{"compound": "orthorhombic Zn3Te2S", "space_group": "Cmc2_1", "method": "MACE-MPA-0+D3(BJ) (machine-learned potential)", "lowest optical phonon at the zone centre (negative if imaginary) [cm⁻¹]": 45.07}
{"compound": "trigonal InAlAsSb", "space_group": "P3m1", "system": "(10-10) in-plane biaxial strain of +1.5%", "method": "DFT-PBEsol", "lattice constant c [Å]": 7.189, "density [g/cm³]": 4.822, "mean distance to the nearest neighbour [Å]": 2.572, "shortest distance from Sb to its first shell of neighbours [Å]": 2.660, "longest distance from Sb to its first shell of neighbours [Å]": 2.850, "strain normal to the (10-10) plane [%]": -1.065}
{"compound": "tetragonal La2AsO2", "space_group": "I4/mmm", "method": "DFT-PBEsol", "remark": "doubtful", "density of states within about 0.2 eV of the Fermi level [states/eV per atom]": 0.228}
{"compound": "Pb2ZrTiO6", "space_group": "P4mm", "system": "-2% biaxial strain in the (001) plane", "method": "DFT-PBE", "lattice constant a [Å]": 5.547, "lattice constant c [Å]": 4.757, "density [g/cm³]": 7.369, "mean distance to the nearest neighbour [Å]": 2.027, "shortest distance from O to its first shell of neighbours [Å]": 1.740, "longest distance from O to its first shell of neighbours [Å]": 2.094}
{"compound": "trigonal Hf2WMo3N6", "space_group": "P3m1", "system": "-0.8% strain applied along the [0001] axis", "method": "DFT-r2SCAN", "lattice constant a [Å]": 2.933, "lattice constant c [Å]": 17.04, "density [g/cm³]": 11.94, "mean distance to the nearest neighbour [Å]": 2.201, "shortest distance from W to its first shell of neighbours [Å]": 2.185, "longest distance from W to its first shell of neighbours [Å]": 2.205}
{"compound": "trigonal CdZnTe2", "space_group": "P3m1", "method": "Stillinger-Weber (force field)", "volume [Å³/atom]": 31}
{"compound": "Ni4TiGeO8", "space_group": "F-43m", "method": "MACE-MPA-0 (machine-learned potential)", "remark": "not the ground state; without LO-TO splitting", "top optical phonon [cm-1]": 730}
{"compound": "half-Heusler TiNiGe", "space_group": "F-43m", "method": "DFT-r2SCAN", "volume [Å³/atom]": 15}